DFT results

r2SCAN+rVV10 run on Pbcn HfO2 (100) slab in vacuum (6 cation layers), ε_∥ = +3% (biaxial), both faces clean, (hkl) in the 4.9 × 5.7 × 5.2 Å setting (remark: this method missed its lab check) finished: percent change in the distance between cation planes 1 and 2 with respect to the bulk (counting inward from each surface and averaging the two) = -0.6 %, percent change in the distance between cation planes 2 and 3 with respect to the bulk (counting inward from each surface and averaging the two) = -0.2 %, percent change in the distance between cation planes 3 and 4 with respect to the bulk (counting inward from each surface and averaging the two) = -0.2 %
r2SCAN+rVV10 run on m-ZrO2 (001) slab in vacuum (P21/c, 6 cation layers), each surface carrying 1 added HF per 27 Å² (remark: not checked against measurements) finished: percent change in the distance between cation planes 1 and 2 with respect to the bulk (counting inward from each surface and averaging the two) = 1.1 %, percent change in the distance between cation planes 2 and 3 with respect to the bulk (counting inward from each surface and averaging the two) = 0.6 %, percent change in the distance between cation planes 3 and 4 with respect to the bulk (counting inward from each surface and averaging the two) = 0.7 %
r2SCAN+rVV10 run on a free-standing (101) film of 2 cation layers cut from tetragonal (P42/nmc) Hf0.5Zr0.5O2, indexed on a 3.6 × 3.6 × 5.2 Å cell, Hf and Zr in alternate planes, bare (remark: this method missed its lab check) finished: relative change in interlayer spacing from the bulk value for cation layers 1 and 2 (layer 1 at the face with the higher vacuum level) = -3.9 %